First-principles data

At the RPBE level, the magnesium impurity at a Σ13 (320)/[001] symmetric tilt grain boundary in face-centered cubic copper (segregant areal density 1.45 nm^-2) (remark: the same calculation in r2SCAN missed its lab check) shows a most negative segregation energy among the sites, from the most stable site in bulk Cu (negative = attractive) of -0.62 eV.